NaTl-type LiCd [#227] by DFT (r2SCAN) → electronic DOS in a window of about ±0.2 eV centered on the Fermi energy 0.314 states/eV per atom, average v_F 10.86 10⁵ m/s